Computed values

Compound & Space group & Case & Method & Remark & Result \\
\hline
O vacancy decorated with SH near the interface of amorphous SiO2 on amorphous InGaZnO4 & - & 0.8 Å from interface 1 on the amorphous InGaZnO4 side & HSE06 & one site in one model; the passivant doesn't stay bonded at the defect; this method missed its lab check & isotropic S-33 hyperfine coupling constant of the atom with the largest spin density, charge state +6 24.1 MHz \\
interstitial H near the Si2N2O/Si(001) interface & - & 0.4 Å from interface 2 in a-Si2N2O, bonded to 1 N for q = +1 and to 1 N for q = -1 & r²SCAN & one site in one model; shallow levels aren't counted & charge state stable for all Fermi levels in the Si band gap 1 e \\
In-Zn-O in the amorphous phase (In:Zn at. ratio 2:1) & - & O atom (bonded to 2 In and 1 Zn; 2.39 Å from the defect) at an O vacancy (charge 0; the missing O was bonded to 3 In and 1 Zn; nearest metals Zn at 1.8 Å, In at 1.8 Å, In at 2.5 Å, In at 2.7 Å and Zn at 3.8 Å) & r²SCAN & such values missed their lab check; a learned potential made the glass & ¹⁷O quadrupolar coupling constant C_Q 4.11 MHz; EFG asymmetry parameter η 0.40 \\
free-standing (011) slab of nonpolar orthorhombic (Pbcn) ZrO2 with 7 cation layers & - & indices in the a, b, c = 5.0, 5.6, 5.2 Å setting, adsorbate-free & one-shot HSE06 on r2SCAN+rVV10 orbitals and geometries & not checked against measurements; the Pbcn crystal isn't quite a minimum; it may have no barrier to the lower form; only metastable & surface energy γ (mean of both faces) 1.60 J/m2 \\
cluster of 4 Ti atoms on a MoTe2 monolayer & - & lowest-energy structure found, unreacted with the surface & r2SCAN+rVV10 & this method missed its lab check; rests on an intact structure that is metastable against reacting with the surface & binding energy per atom relative to isolated adatoms (positive = bound) 0.98 eV; energy cost of splitting off one atom as an isolated adatom 1.45 eV; E/atom above the bulk metal 2.08 eV; average energy per atom needed to remove all atoms of the cluster from the surface to vacuum as free atoms 2.80 eV; fragmentation energy into adsorbed clusters of 2 and 2 atoms 2.36 eV \\
gas-phase dissociation V(SiMe3)Cl3⁻ → V(SiMe3)Cl2 + Cl⁻ & - & - & ωB97M-V//ωB97X-D3(BJ) & not checked against measurements & dissociation energy (T = 0 K) 3.19 eV \\
InAs (F-43m) with Ti replacing 3.12% of the In atoms (5.6×10²⁰ cm⁻³) & - & periodic neutral doping, host r2SCAN-rVV10 lattice, site symmetry -42m, without spin-orbit coupling & TASK on r2SCAN geometries & not checked against measurements; another form is close in energy, and other methods may prefer it & centre energy of the second-lowest minority-spin Ti d band in the conduction band relative to E_v 2.71 eV; bottom of the second-lowest minority-spin Ti d level in the conduction band above the valence band edge 2.50 eV; top of the second-lowest minority-spin Ti d state within the conduction band, measured from the VBM 3.07 eV; fractional occupancy of the second-lowest Ti d-derived level in the conduction band, minority spin 0.0 %; on-site Ti weight of the 2nd-lowest minority-spin Ti d state in the CB 42 % \\
F-terminated α-cristobalite SiO2(101) (4.9 F/nm²) & - & C atom (bonded to H, O and 2 C) of intact adsorbed AlMe2(OiPr), adsorbed at a surface density of 0.61 × 10¹⁴ per cm² & HSE06 ΔSCF on r2SCAN+rVV10 geometries & not checked against measurements & C 1s core-level shift (CLS) referenced to the C atom with H, O and 2 C neighbors in gas-phase Al(CH3)2(OiPr) 1.43 eV \\
the reaction AlH(CH3)2Cl* → AlH(CH3)Cl* + CH3* on Al-terminated NiAl(100) & - & - & harmonic transition-state theory on rev-vdW-DF2 & this method missed its lab check on barriers; the path may not begin at the reactant's pose; no saddle, as the path falls straight to the products & log10 of the reverse rate coefficient in s⁻¹ per surface site at 300 °C, for unit coverages of the reacting species 7.3 \\
platinum & Fm-3m & Zn_Pt at the 1/2⟨110⟩ edge dislocation, b = 1/2⟨110⟩, line direction ⟨112⟩, slip plane (111), defect spacing of 9.6 Å along the line & r2SCAN on PBEsol geometries & this method missed its lab check in other metals & segregation energy to the dislocation, sign chosen so that positive means attraction 0.02 eV \\
reactant complex of the gas-phase abstraction Rh(EtCp)(cod) + H → Rh(cyclo[CH2CH2CHCHCH2CHCHCH])(EtCp) + H2 & - & doublet; cod: 1,5-cyclooctadiene & ωB97X-D3(BJ) & - & interatomic distance R(C-H) for the bond cleaved during the reaction 1.10 Å; Mayer bond order of the C–H bond broken in the reaction 0.94; H–H distance (bond formed in the reaction) 5.23 Å; H–H Mayer bond order (bond formed in the reaction) 0.00 \\
wurtzite AlN alloyed with Ca and Zr at 16.7% and 16.7% of the cation sites, respectively & - & (0001) layer under equibiaxial strain of +1%, one Al32Ca8Zr8N48 special quasi-random cell, domain-wall-free polarity inversion through the h-BN-like layered structure & r²SCAN & the same calculation in r2SCAN+rVV10 missed its lab check; real films switch at far lower fields & intrinsic coercive field from max. dE/dP along the path, forward switching 24.2 MV/cm; intrinsic coercive field from the maximum slope of the switching path, backward 24.3 MV/cm \\
Ge dangling bond backed by two Si and one Ge near the interface of SiO2 on relaxed Si0.5Ge0.5(001) & - & 0.5 Å into the Si0.5Ge0.5 from interface 2, total charge 0, reaction: Ge• + H2O → Ge-OH + H & r2SCAN+rVV10 & one path at one site in one model; the released atom ends up bonded, not free; not checked against measurements & E_TS − E_IS 1.18 eV; E_a,rev 0.85 eV; total-energy change from initial to final state 0.33 eV \\
cubic yttrium oxide & - & complex of H in an interstitial position and an O vacancy defect, charge +1, atom: Y with 5 O at 2.19 to 2.30 Å and 1 H at 2.38 Å, 2.4 Å from the defect & r²SCAN & the H fills the vacancy & QTAIM atomic charge of Y in the ground state 2.17 e; change in Y Bader charge relative to the perfect crystal -0.03 e \\
short-circuited CoSi2(001)/Hf0.5Zr0.5O2(001)/CoSi2(001) capacitor with a ferroelectric Pca2_1 film and Si-terminated electrodes & - & 8 cation planes thick, ordered alloy, fluorite-type CoSi2 strained to fit the film, abrupt single-domain model, polarization counted from cubic fluorite, with 1/2 O added and 1/2 H added for each outermost cation at its top interface, at the top electrode & RPBE on r2SCAN+rVV10 geometries & the same calculation in r2SCAN+rVV10 missed its lab check; the electrode is strained by up to 5.1%; an electrode reconstructed; electrons in the film probably pin an interface's barrier; includes any change in the interface's bonding & change in electron Schottky barrier height on polarization reversal (P away from minus toward the electrode) 1.84 eV \\
substitutional C at the Si site near the interface between SiO2 and the polar faces of 4H-SiC & - & 4.9 Å into the amorphous SiO2 from interface 1, the Si face, (0001), of 4H-SiC against SiO2, at a site bonded to 4 O, Fermi level at the VBM of 4H-SiC, against graphite and Si & HSE06 & one site in one model; not checked against measurements & formation energy (q = 0) 6.89 eV \\
CH3CHOH* on Rh(111) at an EtCp precoverage of 1.9 nm⁻² & - & slab cell with a surface area of 1.57 nm² & RPBE//rev-vdW-DF2 & the same calculation in rev-vdW-DF2 missed its lab check on clean surfaces; the clean surface's cell may differ in width & change in E_ads with respect to the pristine surface (positive = less strongly bound) -0.10 eV \\
oxygen interstitial close to the amorphous ZrO2/amorphous SiO2 interface & - & within amorphous ZrO2, 0.8 Å off interface 1, attached to 2 O in charge state q = +2, to 3 Zr in charge state q = -2, electron chemical potential at the VBM of a-ZrO2, O2 molecules as reference & HSE06 & one site in one model; the defect moves or rebonds away from this site; not checked against measurements & formation energy (q = 0) 1.04 eV \\
the reaction ScCp3(g) + 3/2 [AlCl3]2(g) + 6 H2(g) → Al3Sc(s) + 3 CpH(g) + 9 HCl(g) & - & - & RPBE//rev-vdW-DF2 & this method missed its lab check, putting depositions too far uphill & electronic reaction energy ΔE_r 10.71 eV; ΔG at 200 °C with each gas at 1 bar 8.00 eV; ΔG at 300 °C with each gas at 1 bar 7.41 eV; ΔG at 400 °C with each gas at 1 bar 6.85 eV \\
non-crystalline Hf2Si2O5N2 & - & reaction Hf-N + H2 → Hf-H + H-N of one molecule with one Hf-N bond, reactive Hf–N bond of 2.05 Å, one chosen for a low product, attacked Hf bound to 3 N and 3 O, leaving N bound to 1 Si and 2 Hf, angles 116° and 130° to the bond & transition-state theory on r2SCAN+rVV10 & not checked against measurements; a learned potential made the glass; may be several orders of magnitude too high; the search is unsure in glasses with a metal; the attacked bond doesn't fully break; no tunnelling or back reaction & log10 of the reaction rate constant k in s⁻¹ at 25 °C, starting from the molecular precursor state beside the bond 5.8; base-10 logarithm of the per-bond reaction rate in s⁻¹ under equilibrium with the gas phase (p = 1 bar, T = 25 °C) -8.4 \\
wurtzite zinc oxide & P63mc & complex of Li in an interstitial position and Ag substituting for Zn, most stable geometry for each charge state & r²SCAN & not checked against measurements & trap level E_t − E_v (0/+) 0.06 eV; dε(+1/0)/dP, referenced to the VBM -4 meV/GPa; shift per unit pressure of the (+1/0) trap depth measured from the conduction band edge, E_C − E_T 14 meV/GPa \\
pristine (110) surface of rutile TiO2 & - & ordered monolayer of the amine C18H39N (R-NH2 → RNH2*, R = octadecyl) & r2SCAN+rVV10 on rev-vdW-DF2 geometries & this kind of calculation missed its lab check; sensitive to the slab's thickness; at one density or more, not every molecule is bonded to the surface & surface density that minimises the energy per adsorbed molecule (2.61, 3.49 and 5.23 compared) 2.61 molecules/nm² \\
reaction Cu(hfac)(cod)(g) + 3 Al(CH3)3(g) → CuAl2(s) + Al(hfac)(CH3)2(g) + cod(g) + 7/3 CH3CCH(g) + 35/6 H2(g) & - & cod: 1,5-cyclooctadiene, hfac: hexafluoroacetylacetonate & RPBE//rev-vdW-DF2 & this method missed its lab check, putting depositions too far uphill & electronic reaction energy ΔE_r 4.26 eV; ΔG at 200 °C with each gas at 1 bar 0.15 eV; ΔG at 300 °C with each gas at 1 bar -0.50 eV; ΔG at 400 °C with each gas at 1 bar -1.16 eV \\
N on Ge's site near the interface of pseudomorphic Si0.5Ge0.5 on Si(001) & - & 3.1 Å into the Si0.5Ge0.5 from interface 1 & HISS & one site in one model; the same calculation in HSE06 missed its lab check & (+1/0) charge transition level above the VBM of Si0.5Ge0.5 0.04 eV; (0/-1) charge transition level above the VBM of Si0.5Ge0.5 0.58 eV \\